Computed values

[DFT-HSE06] Cu₂ZnSiSTe₃ (Cm, no. 8), arsenic replacing tellurium (site 1 of 2), on 1 of 12 sublattice sites (remark: doubtful: the run may have ended in a false, metastable or unconverged electronic or spin state): calculated widest DOS gap near the Fermi level E_F = 1.228 eV, calculated energy separation between the highest filled and lowest empty states = 0.000 eV